First-principles data

formula & symmetry & functional & result \\
\hline
V$_{7}$Cu intermetallic & Im$\bar{3}$m, cubic & PBEsol & average DOS within approximately ±0.2 eV of the Fermi level 1.256 states/eV per atom; Hill shear modulus 55.74 GPa; Hill Young's modulus E$_{H}$ 152.8 GPa; single-crystal elastic constant C11 288.2 GPa; single-crystal elastic constant C12 150.1 GPa; single-crystal elastic constant C44 48.27 GPa \\
K2PtI3Br & Amm2 & LDA & V/N 35.2 Å3/atom \\